First-principles data

crystal & space group & theory & enthalpy of formation [eV atom⁻¹] \\
\hline
Ag$_{2}$Cr$_{3}$NbS$_{8}$ & C2, monoclinic & r2SCAN & -0.87 \\